Simulation summary

formula  system  method  remark  Si 2p3/2 binding energy (referenced to the vacuum level of the adsorbate-free surface, calibrated to one measured line) [eV]  Si 2p3/2 CLS relative to the substrate component [eV]  initial-state contribution to the substrate-referenced silicon 2p3/2 binding-energy shift [eV]  final-state component of the Si 2p3/2 CLS (referenced to the substrate line) [eV]
Si(100)-(2×1), with one Cl on each dimer atom  surface Si atom (bonded to Cl and 2 Si, and to O of the adsorbate; 1.9 Å below the adsorbate-free surface's top heavy atom; one of 2 alike) beside reacted H2O2 (split into H2O (with no bond to the surface) and O (on Si)), coverage 0.85 per nm²  r2SCAN ΔSCF on r2SCAN+rVV10 geometries  other products may be lower  106.60  1.67  1.04  0.63